DFT results

We ran a learned potential, harmonic, on a structure that the potential relaxed and DFT didn't on PrScPt4 (F-43m) (element: Sc) and found that its lowest zone-center optical phonon frequency (MLIP, imaginary shown as negative) is -8 cm-1, its highest Γ-point phonon frequency without LO-TO splitting (machine-learning potential) is 245 cm-1, its MLIP-predicted frequency of the softest cell-doubling mode (negative for an unstable mode) is -15 cm-1, its frequency of the most unstable phonon mode with a machine-learned interatomic potential (negative, or 0 if all modes are stable) is -15 cm-1 and its maximum phonon frequency (machine-learning potential) is 245 cm-1.

We ran ensemble Monte Carlo (on r2SCAN's valleys corrected by HSE06, with an input set by hand) on HgAl2S4 (I-4) (bands: hse06, direction: fastest, kelvin: 300, field: 100, length: 50, screening: 0.0225) (remark: with an input chosen by hand) and found that its electron drift mobility in the field direction from Monte Carlo simulation is 620 cm²/Vs.